DFT results

1. CH₃NH* → CH₃* + NH* on Al/Ir-terminated IrAl(110): optB88-vdW//rev-vdW-DF2 (remark: not checked against measurements) ΔrE for separately adsorbed species -0.11 eV
2. bixbyite In₂O₃ (Ia3̄, cubic), Fe on the In site (Fe(In)), charge +2, spin 3/2, on the In site with 6 O at a mean 2.18 Å, about S6 symmetry, nucleus: In with 6 O at 2.13 to 2.23 Å, 6.35 Å from the atom with the most spin, mean of 6 alike: DD-PBE0 on HSE06 geometries e²Qq/h of ¹¹⁵In -105 MHz, net spin within the atom's Voronoi cell 0.000 electrons
3. corundum (Al₂O₃), Br on the O site (Br(O)), net spin moment: 1 μB for charge +2, 0 μB for charge +1, metastable defect configuration for charge +1: HSE (remark: one charge is never the lowest (negative U)) offset ΔQ of the potential energy curve minima for charge states +2 and +1 1.97 amu^½ Å, largest shift in atomic position between the relaxed +2 and +1 charge states 0.18 Å
4. the aqueous equilibrium [Ge(H2PO4)(OH)3(H2O)] ⇌ [Ge(HPO4)(OH)3]⁻ + H2O + H⁺, ligand, in any protonation state: phosphate: ωB97M-V/C-PCM//B3LYP-D4 with no outer waters and a literature proton hydration energy (remark: the same calculation in ωB97M-V/SMD missed its lab check) dissociation constant (pKa, 25 °C) -1.6
5. amorphous phase of In-Ga-Zn-O with 1:3:2 cation stoichiometry, Zn atom (neighbours O at 1.91, 1.95 and 2.10 Å; H at 1.61 Å; nearest metal Ga at 2.99 Å; 1.61 Å from the defect) at interstitial H (charge -1; as H on metal; nearest metals Zn at 1.6 Å, In at 2.1 Å, Ga at 2.4 Å, Ga at 3.1 Å and Ga at 3.2 Å): LAK on r2SCAN geometries (remark: such values missed their lab check; a learned potential made the glass; usually not the lowest form at this charge; includes a lasting rearrangement of the glass) ⁶⁷Zn quadrupolar coupling constant C_Q -23.3 MHz, quadrupolar asymmetry parameter ηQ 0.65
6. Al(CH₃)₂ClI* → Al(CH₃)ClI* + CH₃* on Al/Sc-terminated Al₃Sc(111): r2SCAN+rVV10//rev-vdW-DF2 (remark: this method puts whole depositions too far uphill) ΔrE for separately adsorbed species -0.46 eV
7. amorphous WO3 with 4.1 OH per nm² (a model of tungsten's native oxide), reaction O-H* + Hf(NMe2)4 → O-Hf(NMe2)3* + HNMe2 (Hf(NMe2)4 = tetrakis(dimethylamido)hafnium) at a full inhibitor layer of bis(dimethylamino)dimethylsilane (bound by SiMe2(NMe2)2 + 2 H* → SiC4H13N* + C2H7N; 2.0 per nm²), less one molecule per cell,, 1.46 nm² cell: optB88-vdW//r2SCAN+rVV10 (remark: not checked against measurements; one patch of a glass that a learned potential made) reaction energy to the adsorbed products, relative to the separated reactants -1.45 eV, overall reaction energy, separated reactants to separated products -1.79 eV
8. Ru_3 cluster on the clean ZrN(100) surface, most stable of the structures adsorbed flat: r2SCAN+rVV10 minimum Ru–Ru distance within the cluster 2.73 Å, shortest interatomic distance to N in the surface 1.94 Å, sum of the Bader charges of the cluster atoms -1.72 e, cluster-projected net spin moment, Hirshfeld scheme 0.0 μB, adhesion energy relative to the free cluster frozen in its supported geometry (positive = bound) 11.71 eV
9. amorphous SiO₂ with 4.1 OH/nm², reaction OH* + BuPO3H2 → O2P(OH)Bu* + H2O (BuPO3H2 = butylphosphonic acid), 10 Pa gas pressure, 1.45 nm² cell: transition-state theory on rev-vdW-DF2//r2SCAN+rVV10 (remark: this method missed its lab check on sticking probabilities; one patch of a glass that a learned potential made; the slab has a lower form) Arrhenius activation energy at 250 °C, relative to the adsorbed state 1.01 eV, log10 of the surface reaction rate constant relative to the adsorbed state, k in s⁻¹, T = 250 °C 2.4, log kb (base 10, backward reaction, s⁻¹) at 250 °C 4.7, log10 γ (γ = reaction probability per collision) at 250 °C -4.4
10. CN-covered Si-terminated NiSi₂(111), simulation cell of 1.15 nm² in the surface plane: rev-vdW-DF2 electron work function at a surface coverage of 7.8 nm⁻² 8.91 eV, mean Bader partial charge summed over each adsorbate, at 7.8 adsorbates per square nanometer -0.76 e
11. Ca and Ti co-doped wurtzite AlN (8.33% and 8.33% of cation sites, respectively), zero stress, single Al₄₀Ca₄Ti₄N₄₈ SQS, homogeneous polarization switching via the nonpolar h-BN-like phase: LDA (remark: not checked against measurements) energy barrier for polarization reversal 141.6 meV per formula unit, energy offset of the reversed-polarization state from the starting state, without dopant migration 14.3 meV per formula unit, Ps along c (ΔP/2) 127.4 μC/cm2
12. gas-phase reaction Rh(MeCp)(CO)2 + NH3 → Rh(NH2)(CO)2 + MeCpH: PBE0-D3(BJ) (remark: not checked against measurements; the saddle lies below the separated products; the barrier from the reactants' complex may be much higher) one-step barrier height in enthalpy at 298 K with respect to the free reactants 114.0 kJ/mol, S(TS) − ΣS(separated reactants) at 298 K and 1 bar, one step -148 J/(mol K)
13. clean Ge(001)-(2×1), reaction GeH4(g) → GeH3* + H* (dissociative adsorption; GeH3 goes to the Ge atom and H to the Si atom) at the two atoms of one dimer (bare Ge and bare Si), 2.56 nm² slab cell: HSE06-D3(BJ)//r2SCAN+rVV10 (remark: not checked against measurements) E_ads before reaction (negative = bound) -0.55 eV, reaction energy ΔE, separated reactants → product -2.02 eV
14. SiH₄/Ru(101̄0), clean surface, coverage 1.09 per nm², reacted: split into SiH (on Ru) and 3 × H (on Ru), 3 Si-H bonds opened: RPBE (remark: the same calculation in r2SCAN+rVV10 missed its lab check) E_ads for reactive adsorption from the gas phase (negative if exothermic) -3.01 eV
15. 180° domain boundary on (314̄0) in wurtzite CdS, IDB* model, kink interval 3½ cells, step mechanism: kink motion, biaxial strain (in the plane perpendicular to the polarization axis): +3%: r2SCAN+rVV10 mean Cd bond length inside a domain 2.562 Å, mean Cd bond length at the domain wall 2.567 Å, mean Cd bond length at the transition state for domain-wall motion 2.576 Å
16. amorphous phase of In-Ga-Zn-O with 2:1:2 cation stoichiometry, O atom (bonded to 1 In and 3 Zn; 3.29 Å from the defect) at interstitial H (charge +1; as a hydroxyl; nearest metals In at 2.5 Å, In at 2.7 Å, In at 2.8 Å, Zn at 2.8 Å and In at 2.9 Å): HSE06 on r2SCAN geometries (remark: such values missed their lab check; a learned potential made the glass; includes a lasting rearrangement of the glass) C_Q(¹⁷O) -3.52 MHz
17. oxygen interstitial (O_i) in amorphous In-Zn oxide with In:Zn = 1:1, site forming a peroxide in charge state 0, one O bonded to Zn (2.02 Å) and In (2.24 Å), the other to two In (2.19 and 2.32 Å): HISS (remark: a learned potential made the glass; not checked against measurements, and a related check on crystals missed; one site in one model; includes a lasting rearrangement of the glass) Ec − ε(0/2-) 0.83 eV, ε(0/2-) − Ev 1.92 eV
18. FE-phase HfO₂ (Pca21) with [Y] = 12.5% of cation sites, compensating [V_O] = 3.12% of O sites and the dopants filling consecutive cation c-planes one by one, zero stress, Hf₂₈Y₄O₆₂ supercell, single domain, axis 1 ∥ long axis, axis 3 ∥ P (fluorite reference): HSE (remark: not checked against measurements; a more distorted form of the stress-free polar phase is lower) elastic stiffness constant C44 86 GPa, elastic stiffness constant C55 77 GPa, elastic stiffness constant C66 108 GPa
19. gaseous TaOCl, name: chlorooxotantalum: binary-encounter-Bethe (BEB) theory on Hartree-Fock orbitals with an ωB97M-V threshold (remark: not checked against measurements; Hartree-Fock's electronic state may differ from DFT's; a ground state's spin is unsure; spin-contaminated; lacks the spin-orbit correction) electron-impact total ionization cross section (TICS) at 10 eV 0.488 Å², electron-impact total ionization cross section (TICS) at 12 eV 0.960 Å², electron-impact total ionization cross section (TICS) at 15 eV 1.91 Å², electron-impact total ionization cross section (TICS) at 20 eV 4.08 Å², electron-impact total ionization cross section (TICS) at 30 eV 6.72 Å², electron-impact total ionization cross section (TICS) at 50 eV 8.72 Å²
20. HfO₂(001) (monoclinic, clean surface), Cl atom (bonded to Mo) of intact adsorbed MoO2Cl2, coverage = 0.95/nm2: PBEsol ΔSCF on r2SCAN+rVV10 geometries (remark: its lab check passed, but had no case like this; the surface is metastable, as it has a lower form; partly dissociated, with a bond stretched by over 18%; at best metastable, as a reacted form is lower; a bond of the surface opens) Cl 2p3/2 core-level binding energy (CLBE, from the surface's pre-adsorption vacuum level, aligned to one measured peak) 203.92 eV
21. Mg_Al–O_N pair at the 180° (213̄0) domain wall in wurtzite AlN, IDB* wall with one kink per 2.5 unit cells, moving by kink propagation, q = 0, defect sites (0.333, 0.667, 0) and (-0.333, 0.333, 0) in the non-polar parent cell, wall area per defect 82 Å²: HSE06 on r2SCAN+rVV10 geometries (remark: not checked against measurements) domain-wall binding energy of the defect (positive = bound) 0.169 eV, magnitude of the defect energy difference between the two domains 0.000 eV
22. near-interface regular oxygen atom, a-Al₂O₃ on a-InGaZnO₄, 1.6 Å into the amorphous InGaZnO4 from interface 2, total charge +1, reaction: O-H → H on another O, sought towards the channel's middle: HISS (remark: one path at one site in one model; an end point may not be fully relaxed; may include a change elsewhere in the stack; the products have a lower arrangement; not checked against measurements) reverse energy barrier 0.53 eV
23. Si(100) slab with F surface coverage of 3.4 atoms per square nanometre, built from the bare p(2×2) surface with buckled dimers, lateral cell area of 1.18 nm²: r2SCAN+rVV10 (remark: from a provisional projection) initial-state average ICOHP of the back bonds to Si left unbroken, for surface Si that gains 1 added F neighbours -5.59 eV, mean ICOHP of the intact Si–Si back bonds after modification, for surface Si bonded to 1 added F -5.48 eV
24. Cu₃Al (Pmmn, orthorhombic), jump of one matrix aluminum atom into an adjacent vacant aluminum site, 3.63 Å hop, jump vector (-0.5, -0.5, -0.33) in fractional coordinates, a < b: PBEsol + a wind-force scattering model (remark: the same calculation in r2SCAN missed its lab check) wind effective charge–resistivity product K for current along the hop direction (negative if the atom is pushed with the electrons) -71 μΩ·cm